| Formula | Space group | Theory | Result |
|---|---|---|---|
| Ta2Cr3Ge | #194 | r²SCAN | mean imaginary part of the interband dielectric function from 800 to 2500 nm 47 |
| Ni2As | #36 | r²SCAN | 400–700 nm absorption cross section per volume of a sphere in water in the small-particle limit 19 μm²/μm³; 700–1350 nm absorption cross section per volume of a sphere in water in the small-particle limit 4.3 μm²/μm³ |
| NiSbF | Pmmn | r²SCAN | mean Ni spin magnetic moment including the spin polarization it induces 0.23 Bohr magnetons |
| Ba4AsPCl2 | P2/m | r2SCAN+rVV10 | electric field gradient V_zz at As 3.49 ×10²¹ V/m²; (V_xx − V_yy)/V_zz at the As site 0.08; size of the As NMR quadrupolar coupling C_Q 26.3 MHz; highest-frequency As NQR line 13.2 MHz; electric field gradient V_zz at P 1.41 ×10²¹ V/m²; (V_xx − V_yy)/V_zz at the P site 0.09 |